DFT results

GGA-PBEsol predicts that CdGa2O4 in R3m (strained +3% in shear between [1-100] and [0001]) has an E_strain of 0.001 meV atom⁻¹ and a shear stress component of 0.218 GPa. GGA-PBE gives Ga5PAs4 in R3m (+2% biaxial strain in the (0001) plane) an E_strain of 7.935 meV atom⁻¹ and an average of the two in-plane principal stresses (tension taken as positive) of 2.757 GPa. SevenNet-l3i5 (machine-learned potential) gives RuCo3 in R-3m (biaxial ε∥ = -1%, (0001) plane) an E_strain of 3.335 meV atom⁻¹ and an average of the two in-plane principal stresses (tension taken as positive) of -4.612 GPa. SevenNet-l3i5 (machine-learned potential) predicts that MgCdSSe in P3m1 (-2.4% biaxial strain in the (10-10) plane, other dimensions held) has an E_strain of 10.42 meV atom⁻¹ and an average of the two in-plane principal stresses (tension taken as positive) of -2.742 GPa. EAM (force field) gives Fe7Ni in Im-3m (+1.6% biaxial strain in (111), no Poisson relaxation) an E_strain of 8.393 meV atom⁻¹ and an average of the two in-plane principal stresses (tension taken as positive) of 7.029 GPa. PET-OMat-S (machine-learned potential) gives CdZn2S3 in P3m1 (ε_[1-100] = -2.4%, uniaxial) an E_strain of 2.736 meV atom⁻¹ and an applied uniaxial stress (σ > 0 for tension) of -1.650 GPa. LDA gives Ge2As2Te5 in P-3m1 (biaxial ε∥ = +1.6%, (0001) plane) an E_strain of 3.732 meV atom⁻¹ and an average of the two in-plane principal stresses (tension taken as positive) of 1.522 GPa. SevenNet-0 (machine-learned potential) predicts that GeSi2 in P-3m1 (+2% biaxial strain in (0001), no Poisson relaxation) has an E_strain of 9.301 meV atom⁻¹ and an average of the two in-plane principal stresses (tension taken as positive) of 3.326 GPa.